Calculated properties

[HSE06] F interstitial at the TiSi(111)/Si(001) interface, 2D concentration of 1.12×10¹⁴ atoms per cm² (remark: another sort of site lies lower; a nearly equal site gives another shift; an idealized interface; the same calculation in r2SCAN failed its lab check): energy of the interstitial configuration in the interior of silicon, measured from the primary interface site = 1.91 eV, interstitial site energy at the interface, referenced to the main interface site = 0.00 eV, ΔE_site (Si-substitutional, at interface, main interface site = 0) = -0.31 eV, energy of an interstitial in TiSi away from the interface, relative to the main interface site = 2.88 eV
[r2SCAN] SiO₂/Ru₃Pb interface (remark: a learned potential made the glass): eWF = 4.168 eV, work function of the metal surface exposed by separating the interface = 4.174 eV, work of separation W_sep without relaxation = 0.048 J/m²
[r2SCAN+rVV10] P-3m1 La2O3(0001) on P-6m2 WN(10-10) (remark: this method missed its lab check): film k-value (static, out-of-plane) = 25.3
[r2SCAN+rVV10] Ba(110) on Al-ended V2AlC(0001) (211 MAX structure): work of separation = 1.48 J/m², work of adhesion (capped at twice the metal surface energy) = 0.80 J/m², Young–Dupré contact angle = 0 °, interface spacing = 2.87 Å
[r2SCAN+rVV10] cubic PbS (100)/tetragonal CdSnP₂ (100): work of separation = 0.32 J/m², smallest cross-interface atomic separation = 2.93 Å, interface dipole barrier = 0.13 eV
[r2SCAN with hybrid band edges] interface between Ti₀.₈Al₀.₂O₁.₃₈N₀.₃₅ and GaN (remark: a learned potential made the glass): valence-band offset ΔEv (hole barrier) = 0.02 eV
[r2SCAN with hybrid band edges] interface between Al₀.₉Pr₀.₁O₁.₅ and 4H-SiC (remark: a learned potential made the glass; this method failed a lab check: barrier for electrons; 4f levels left out): conduction-band offset ΔEc (Al₀.₉Pr₀.₁O₁.₅ relative to 4H-SiC) = 0.885 eV
[r2SCAN] Au3Cu on ZnO(10-10): interfacial energy = 1.12 J/m²
[r2SCAN+rVV10] orthorhombic GeS (100)/cubic CdSe (110): work of separation = 0.28 J/m², smallest cross-interface atomic separation = 3.23 Å, interface dipole barrier = -0.20 eV
[r2SCAN+rVV10 with HSE06 band edges] Pcca BiGaO3(010) on R3m MoS2(0001): VBM of BiGaO₃ relative to MoS₂ = 0.23 eV, CBM of BiGaO₃ relative to MoS₂ = 1.76 eV
[r2SCAN+rVV10] marcasite-type CuSe₂ (101)/orthorhombic GeSe (100) (remark: this method failed a lab check: work of separation): work of separation = 0.39 J/m²
[r2SCAN with HSE06 band edges] YAg/AlGaN₂ (101̄0) metal-semiconductor junction (remark: this method failed its lab check): electron injection barrier = 2.09 eV, hole injection barrier = 2.10 eV